{"formula": "dissociation of SiH₂I₂* into SiHI₂* and H* on Si-terminated hexagonal MoSi₂(101̄1)", "xc": "harmonic transition-state theory on r²SCAN+rVV10//rev-vdW-DF2", "remark": "the same calculation in rev-vdW-DF2 missed its lab check on barriers; the surface itself rearranges; an adsorbate has partly split; the saddle is mainly another motion than the bond's breaking; further bonds break past the saddle", "log10 of the backward rate constant in s⁻¹ (300 °C, per site at unit coverages)": -1.4}
{"formula": "surface reaction SiHBr₃_ads → SiBr₃_ads + H_ads on single-crystal Mo(110)", "xc": "harmonic transition-state theory on RPBE//rev-vdW-DF2", "remark": "it probably has a faster way to split; the saddle is mainly another motion than the bond's breaking; further bonds break past the saddle", "log10 of the backward rate constant in s⁻¹ (300 °C, per site at unit coverages)": 2.9, "log10 of the reaction probability per collision from the gas (300 °C)": -6.5}